DFT results

| Crystal | Space group | System | Method | Remark | Result |
|---|---|---|---|---|---|
| Ti2WGe2 | P4/mbm | (100) surface, 13.2 Å film | DFT-r2SCAN | - | density of states within about 0.2 eV of the Fermi level 0.598 states/eV per atom |
| magnesium copper phosphide (MgCu₄P₂) | P4₂/mnm | (001) surface, 5.6 Å slab | HSEsol | doubtful: it includes the strain energy of another functional's geometry | surface energy 1.10 J/m² |
| Nb₃AsP₂ | Fdd2 | (010) surface, 14.3 Å slab | DFT-r2SCAN | - | mean distance to the nearest neighbour 2.510 Å; distance between the film's outermost nuclei 13.21 Å; shortest distance between two atoms 2.382 Å |
| ordered In₀.₂₅Al₀.₇₅P₀.₇₅As₀.₂₅ | Cm | - | DFT-HSE06 | - | calculated smallest direct gap 2.450 eV |
| cesium lead thallium chloride (CsPbTlCl₆) | P312 | (11-20) surface, 14.4 Å slab | TM | - | ionization energy 6.86 eV |
| Y-Ru-Ga compound Y₆RuGa₂ | P-62m | (10-10) surface, 13.4 Å slab | DFT-r2SCAN | - | surface energy 1.08 J/m² |
| 1T-tin(IV) sulfide | - | Ag(Sn) center, 1 of 9 replaced | r2SCAN+rVV10 | - | lattice constant a 3.653 Å; lattice constant c 5.899 Å; mean distance from the doped site to its 6 nearest neighbours 2.525 Å; change in volume per atom -1.530 % |
| barium silver gold oxide (Ba₄AgAuO₆) | Cmcm | P(O) center (site 3 of 3), 1 of 12 replaced | DFT-HSE06 | doubtful | calculated widest gap near the Fermi level 1.558 eV; net spin moment of the cell 0.000 μB; largest spin moment on one atom 0.000 μB |
| Ir-Co compound IrCo | I4₁/amd | (001) surface, 7.4 Å slab | HISS | doubtful: it includes the strain energy of another functional's geometry | surface energy 2.57 J/m² |
| TiCoCu | P4/nmm | Pd substituting for Cu, 1 in 8 | DFT-r2SCAN | - | density of states within about 0.4 eV of the Fermi level 0.494 states/eV per atom; spin polarisation near the Fermi level -20.26 %; net spin moment of the cell 7.163 μB; largest spin moment on one atom 1.540 μB |
| YBaNO | Pca2₁ | (100) surface, 7.1 Å slab | HISS | - | calculated smallest direct gap 2.104 eV |
| sodium calcium cobalt hydride (NaCaCoH₆) | F-43m | - | SevenNet-0 (machine-learned potential) | - | bulk modulus 36 GPa |
| Au-Ag-Zn compound AuAg₆Zn₂ | C2/m | - | DFT (LDA) | doubtful | density of states within about 0.2 eV of the Fermi level 0.239 states/eV per atom |
| HfS | I41md | (100) surface, 11.8 Å film | BEEF-vdW | - | ionization energy 4.41 eV |
| MgSiO3 post-perovskite | Cmcm | Ni substituting for Mg, 1 in 10 | SCAN+rVV10 | - | net spin moment of the cell 2 μB; largest spin moment on one atom 1.644 μB |
| KB₃H₈ (potassium octahydridotriborate) | Cmcm | Ga(B) center (4-fold site), 1 of 12 replaced | vdW-DF-C09 | doubtful: it includes the strain energy of another functional's geometry | substitution energy 0.86 eV |
| potassium tin zirconium selenide (K₂SnZrSe₄) | P2/m | neutral Vac(Se) center (next to 3 K, 1 Sn and 2 Zr), 32-atom host supercell | vdW-DF2 | doubtful: the moment doesn't fit the electron count, so bands are partly filled on this k-mesh | net spin moment of the cell 0.930 μB; largest spin moment on one atom 0.125 μB |
| calcium cobalt platinum nitride (Ca₂CoPtN) | P4/mmm | neutral Vac(N) center, 30 atoms per supercell, pure elements as reference | MACE-MPA-0 (machine-learned potential) | - | formation energy 3.00 eV |
| TiAuCu2 | Fm-3m | - | vdW-DF-cx | - | bulk modulus 171 GPa |
| yttrium nickel aluminum germanide (Y₃NiAl₃Ge₂) | P-62m | (10-10) surface, 11.9 Å slab | HSE12s | doubtful: it includes the strain energy of another functional's geometry | surface energy 1.15 J/m² |
| Mg-Pt-Al compound MgPt₂Al | I4/mmm | (100) surface, 4.1 Å slab | DFT-HSE06 | doubtful | density of states within about 0.2 eV of the Fermi level 0.403 states/eV per atom |
| HfTiW14 | Cmmm | neutral W vacancy (site 3 of 6), 32-atom cell | DFT-r2SCAN | - | density of states within about 0.4 eV of the Fermi level 0.534 states/eV per atom |
| Sc2InC | R-3m | Sn substituting for In, 1 in 7 | MS-B86bl | - | density of states within about 0.4 eV of the Fermi level 0.437 states/eV per atom |
| tantalum cobalt boride (TaCo₂B₄) | Immm | - | r2SCAN+rVV10 | - | formation energy -0.50 eV per atom |
| ordered Cs₀.₂₅Li₀.₇₅Ta₀.₇₅Nb₀.₂₅S₃ | R-3 | - | DFT-HSE06 | - | density 4.951 g/cm³; mean distance to the nearest neighbour 2.486 Å; lattice constant a 13.06 Å; lattice constant c 7.998 Å; mean distance from Ta to its 6 nearest neighbours 2.434 Å; mean distance from Nb to its 6 nearest neighbours 2.439 Å |
| In3GaAl3P7 | Cm | neutral In vacancy (site 1 of 3), 42-atom cell | r2SCAN+D3(BJ) | doubtful | net spin moment of the cell 1.047 μB |
| CuBSe₂ | Pna2₁ | (010) surface, 3.7 Å slab | DFT-HSE06 | - | electron affinity 3.61 eV |
| Ag₄GeSb₃Te₈ | R-3m | - | DFT-PBEsol | - | density of states within about 0.4 eV of the Fermi level 0.312 states/eV per atom |
| Pt-Au compound Pt₅Au₄ | I4/mmm | (110) surface, 12.0 Å slab | DFT-PBEsol | - | surface energy 1.61 J/m² |
| ZnCP₂ | I-42d | - | DFT-HSE06 | - | calculated band gap 1.58 eV |
| HfCoGe | P4/nmm | Ga substituting for Ge, 1 in 8 | DFT-r2SCAN | - | density of states within about 0.4 eV of the Fermi level 0.616 states/eV per atom |
| K2PbSSe | P21/m | (010) surface, 6.5 Å film | PET-OMat-S (machine-learned potential) | - | surface energy 0.20 J/m² |